Computed values

freestanding (110)-oriented tetragonal ZrO2 (P42/nmc) thin film with a thickness of 8 cation layers, indexed on a 3.6 × 3.6 × 5.2 Å cell, with 2 H2O taken up on each face per 26 Å² cell | one-shot HSE06 on r2SCAN+rVV10 orbitals and geometries (remark: not checked against measurements; sensitive to the arrangement of H; the k-mesh can miss a band edge) | average ionization potential of the two surfaces: 6.75 eV | electron affinity E_vac − EC (avg. of both sides): 0.90 eV | calculated energy band gap (counting any surface states): 5.85 eV
reduced-density amorphous InGaZnO4 (ρ = 4.75 g cm⁻³), H atom (of a hydroxyl; nearest O at 0.963 and 3.31 Å; its O has Zn at 1.96 Å (which has 4 O), Zn at 2.02 Å (4 O), In at 2.52 Å (5 O)) at interstitial H (charge +1; as a hydroxyl; nearest metals Zn at 2.6 Å, Zn at 2.6 Å and In at 3.1 Å) | HSE06 on r2SCAN geometries (remark: such values missed their lab check, which had only other elements; a learned potential made the glass) | C_Q (e²qQ/h) of ²H: 0.313 MHz | η (EFG): 0.03